At the harmonic transition-state theory on r²SCAN+rVV10//rev-vdW-DF2 level, the reaction Rh(EtCp)(cod)* → Rh(EtCp)* + cod* on Rh(111) precovered with 10.2 H per nm² (1.57 nm² cell, cod: 1,5-cyclooctadiene) (remark: the same calculation in rev-vdW-DF2 missed its lab check on clean surfaces' barriers; any barrier to entering the layer is left out; DFT didn't follow the whole path; the slab's lower magnetic state isn't used; may be too fast, as any rise to the separated fragments isn't counted) shows a log10 of the reaction probability per collision from the gas (300 °C, if the layer doesn't block it) of -1.1. At the harmonic transition-state theory on optB88-vdW//rev-vdW-DF2 level, the reaction CH₃OH* → CH₃O* + H* on Ru(0001) precovered with 0.6 p-cymene per nm² (1.59 nm² cell, cymene: p-cymene) (remark: the same calculation in rev-vdW-DF2 missed its lab check on clean surfaces' barriers; any barrier to entering the layer is left out) shows a log10 of the reaction probability per collision from the gas (300 °C, if the layer doesn't block it) of -1.8.